With rev-vdW-DF2, we obtain for the (010) surface of TaNb2C3 in Immm (4.4 Å film) a DOS within ~0.2 eV of E$_{F}$ of 0.401 states/eV per atom.
Calculations on Al$_{6}$NbTa in C2/m with DFT (PBE) yield a DOS within ~0.2 eV of E$_{F}$ of 0.144 states/eV per atom.